Calculated properties

* tetragonal Ta₄MoIr₃ intermetallic [I4/mmm, no. 139]: r2SCAN+SOC average DOS within approximately ±0.2 eV of the Fermi level 0.882 states/eV per atom